Computed values

When O vacancy near the amorphous Al2O3/amorphous InGa3Zn2O8 interface (4.9 Å into the amorphous InGa3Zn2O8 from interface 1, at a site bonded to 1 Ga + 1 In + 1 Zn) is calculated with DFT-HSE06 (remark: one site in one model; this method missed its lab check), the isotropic In-115 hyperfine coupling constant of the atom with the largest spin density, charge state +1 is 5911.9 MHz.
When an O vacancy with added H near the interface of amorphous HfO2 on amorphous InGaZnO4 (1.0 Å into the amorphous InGaZnO4 from interface 1) is calculated with DFT-HSE06 (remark: one site in one model; the passivant doesn't stay bonded at the defect; this method missed its lab check), the isotropic In-115 hyperfine coupling constant of the atom with the largest spin density, charge state +2 is 4847.9 MHz.